Computed values

| Formula | Symmetry | System | Method | Remark | Formation enthalpy [eV per atom] | experiment |
|---|---|---|---|---|---|---|
| tetragonal ScInO3 | I4/mcm | - | DFT (PBEsol) | - | -2.07 | - |
| TaNbCo6 | P4/mmm | - | DFT (PBE) | - | -0.21 | - |
| tetragonal WS3 | P4/nmm | - | PET-OMat-S (machine-learned potential) | doubtful: it includes the strain energy of another functional's geometry | -0.07 | - |
| monoclinic Cd4SSeTe2 | C2/m | - | DFT (LDA) | - | -0.36 | - |
| orthorhombic LuEu2Rh3Si8 | Immm | - | PBE+U | - | -0.52 | - |
| hexagonal WSi2 | P6222 | - | DFT (PBE) | doubtful: it includes the strain energy of another functional's geometry | -0.26 | WSi2 (MoSi2-type, C11b, I4/mmm): formation enthalpy = -92 kJ/mol (298 K) |
| orthorhombic PbH4 | Cmcm | - | DFT (PBEsol) | - | 0.15 | - |
| BPO4 | I222 | - | r²SCAN+D3(BJ) | doubtful: it includes the strain energy of another functional's geometry | -2.19 | - |
| CdCl2 | - | sheet | DFT (PBEsol) | - | -1.15 | - |
| trigonal ordered MgS0.5Se0.5 | P3m1 | - | WC | - | -1.36 | - |
| orthorhombic SrHfO3 | Cmcm | - | MACE-MPA-0+D3(BJ) (machine-learned potential) | - | -3.65 | SrHfO3 (monoclinic): formation enthalpy = -1827 kJ/mol |
| monoclinic AlGaP2S8 | C2 | - | DFT (LDA) | doubtful: it includes the strain energy of another functional's geometry | -0.67 | - |
| monoclinic Sc3NiBC3 | Cm | - | SevenNet-0 (machine-learned potential) | - | -0.54 | - |
| trigonal NaCaLaCl6 | P312 | - | DFT (PBE) | - | -2.27 | - |
| cubic ordered In0.75Ga0.25P | P-43m | - | PET-MAD-S 1.6 (machine-learned potential) | - | -0.39 | - |
| tetragonal Sr2HfZrO6 | P4/mcc | - | MACE-MPA-0 (machine-learned potential) | - | -3.47 | - |
| cubic CuIn2 | Fm-3m | - | DFT (r2SCAN) | - | -0.07 | - |
| hexagonal NaZnP | P63mc | - | DFT (PBEsol) | - | -0.36 | - |
| monoclinic Pt3PdGeSi3 | Pm | - | PET-OMat-S (machine-learned potential) | - | -0.59 | - |
| hexagonal Tb3Co11B4 | P6/mmm | - | DFT (PBE) | - | -0.36 | - |
| monoclinic IrNi3Ge2Si2 | Pm | - | DFT (LDA) | - | -0.47 | - |
| beta-quartz GeO2 | P6222 | - | RPBE | - | -1.25 | GeO2 (phase not stated): formation enthalpy = -558 kJ/mol (298 K) |
| orthorhombic Ta2NbN3 | Imm2 | Imm2 ordering, 42% unlike pairs | DFT (r2SCAN) | doubtful: it includes the strain energy of another functional's geometry | -1.32 | - |
| rhombohedral Al4NPSb2 | R3m | - | MACE-MPA-0 (machine-learned potential) | - | -0.24 | - |